Simulation summary

Within GGA-PBEsol, the band of the Si-O stretch of OH bonded to Si (mixed with the bend of OH bonded to Si; motion of the slab's own bonds; 5 modes per cell) at the reacting site before the step O-SiMe3* + Sn(NMe2)4 → O-Sn(NMe2)3* + SiMe3(NMe2) (earlier: SiMe3(NMe2) binds at O-H and loses NMe2 as HNMe2) on OH-terminated α-cristobalite SiO<sub>2</sub>(101) with 4.9 single Si-OH groups per nm² (cell area 1.6 nm²) (remark: such values missed their lab check in r2SCAN+rVV10) is found to have a harmonic wavenumber (intensity-weighted mean) of 907 cm-1.